## Ba2NiPtO6 (P3m1)
revM06 results
remark: doubtful: it includes the strain energy of another functional's geometry
BaNiO$_{3}$–BaPtO$_{3}$ mixing energy (P63mc endmembers as reference): 1.304 meV atom⁻¹